Simulation summary

PET-OMat-S (machine-learned potential) predicts that ZrNbTi$_{2}$Si$_{4}$ (Pmmm, No. 47) has an average volume per atom of 16.0 Å³/atom. PBE gives Ti$_{3}$Ru$_{2}$Al$_{3}$ (Pmm2, No. 25) a magnetic moment per atom of 0.07 μB per atom. MACE-MPA-0 (machine-learned potential) gives TiTaRu4 (F-43m) a bulk modulus K of 252 GPa. PBEsol gives Mg$_{2}$SiO$_{4}$ (P$\bar{3}$m1, No. 164) (+2% uniaxial strain along [0001]) an average electron effective mass of 0.40 mₑ. WC gives Pb2CO3Br2 (P4/mbm) (at 2.5 GPa) an average electron effective mass of 0.52 mₑ. PBEsol predicts that ZrSiO$_{4}$ (Cmmm, No. 65) (at 12 GPa) has a longest Si–neighbour distance in the first coordination sphere of 1.860 Å and a (V − V$_{0}$)/V$_{0}$ of -4.336 %. PBE predicts that Mn3IrN (P-4m2) (-1.6% uniaxial strain along [100]) has a lattice constant c of 3.873 Å, a density of 10.79 g cm⁻³, a mean NN distance of 2.064 Å, a minimum first-shell coordination distance d$_{min}$ of Mn of 1.906 Å, a longest Mn–neighbour distance in the first coordination sphere of 1.941 Å and an average lateral strain of 0.342 %. HSE03 predicts that Mg3SSeTe (P3m1) (at 0.5 GPa) has a theoretical electronic band gap of 2.08 eV. LDA gives WTaNbC$_{3}$ (P3m1, No. 156) a density of 12.89 g cm⁻³, a mean NN distance of 2.186 Å, a cell parameter a of 3.109 Å, a lattice constant c of 7.599 Å and an average W-site bond length (6 nearest neighbors) of 2.173 Å. r2SCAN predicts that GeC$_{2}$O$_{6}$ (C222, No. 21) (remark: doubtful) has a directionally averaged hole effective mass (harmonic mean) of 2.411 mₑ. PBE gives Cd3HgZn2Te6 (P3m1) (at 6 GPa) a (V − V$_{0}$)/V$_{0}$ of -11.45 %. r2SCAN gives TaNb3N4 (R-3m) a density of states within about 0.2 eV of the Fermi energy of 0.440 states/eV per atom. PBE gives InAl$_{5}$P$_{6}$ (Cm, No. 8) (-3% uniaxial strain along [010]) (remark: doubtful) an average electron effective mass of 0.35 mₑ. r2SCAN predicts that Nb$_{6}$CoCu (Pm$\bar{3}$, No. 200) (-1.6% uniaxial strain along [001]) has a theoretical electronic band gap of 0.00 eV. PBE predicts that SnSiO$_{4}$ (P$\bar{3}$m1, No. 164) has a cell parameter a of 5.584 Å, a lattice constant c of 9.936 Å, a density of 2.609 g cm⁻³ and a mean NN distance of 1.742 Å. PET-OMat-S (machine-learned potential) predicts that hcp Rh (+0.8% uniaxial strain along [11-20]) (remark: without LO-TO splitting) has an ω$_{max}$(Γ) of 245 cm-1.